DFT results

Crystal & Space group & System & expt. & Functional & Result \\
\hline
elemental phosphorus & - & 2D slab, in-plane strain: -0.8%, biaxial & - & revPBE & lowest ω_opt(Γ) (< 0 if imaginary) 141.9 cm⁻¹ \\
CaF2-type nickel disilicide & - & - & - & DFT (PBEsol) & lowest ω_opt(Γ) (< 0 if imaginary) 310.1 cm⁻¹ \\
CdSnSeTe & P4/mmm & - & - & PET-MAD-S 1.6 (machine-learned potential) & lowest ω_opt(Γ) (< 0 if imaginary) -66.80 cm⁻¹ \\
Zn2SSe & P-4m2 & +1.2% uniaxial strain along [001] & - & DFT (PBE) & lowest ω_opt(Γ) (< 0 if imaginary) 69.94 cm⁻¹; relative permittivity ε_r (electronic contribution, averaged over directions) 6.625; long-wavelength index of refraction (isotropic average) 2.574 \\
Cs2ClBr & R-3m & - & - & DFT (PBE) & lowest ω_opt(Γ) (< 0 if imaginary) 41.85 cm⁻¹; relative permittivity ε_r (electronic contribution, averaged over directions) 2.440 \\
BaCl2 & Pnma & -3.6% biaxial strain in the (001) plane, other dimensions held & unstrained BaCl2 (α, Pnma): refractive index 1.736 & DFT (PBEsol) & lowest ω_opt(Γ) (< 0 if imaginary) 47.30 cm⁻¹; relative permittivity ε_r (electronic contribution, averaged over directions) 3.568; long-wavelength index of refraction (isotropic average) 1.889 \\
tetragonal BiCoO2S & P4mm, No. 99 & - & - & MACE-MPA-0 (machine-learned potential) & lowest ω_opt(Γ) (< 0 if imaginary) 89.15 cm⁻¹ \\
rhombohedral GeSn2N4 & R3m, No. 160 & - & - & SevenNet-0 (machine-learned potential) & lowest ω_opt(Γ) (< 0 if imaginary) 84.93 cm⁻¹ \\
W2MoSe9 & Cmmm & - & - & PET-OMAD-S (machine-learned potential) & lowest ω_opt(Γ) (< 0 if imaginary) -101.6 cm⁻¹ \\
epsilon-iron monosilicide & P2_13, No. 198 & P = 4 GPa & - & DFT-LDA & lowest ω_opt(Γ) (< 0 if imaginary) 219.0 cm⁻¹ \\
tetragonal Sr2HfTiO6 & I4/m, No. 87 & - & - & DFT (PBEsol) & lowest ω_opt(Γ) (< 0 if imaginary) -26.49 cm⁻¹; relative permittivity ε_r (electronic contribution, averaged over directions) 5.251; long-wavelength index of refraction (isotropic average) 2.292; optical birefringence (extraordinary minus ordinary) 0.020 \\
trigonal ordered Mg0.5Zn0.5O & P3m1, No. 156 & - & - & DFT-LDA & lowest ω_opt(Γ) (< 0 if imaginary) 130.7 cm⁻¹; relative permittivity ε_r (electronic contribution, averaged over directions) 3.759; long-wavelength index of refraction (isotropic average) 1.939 \\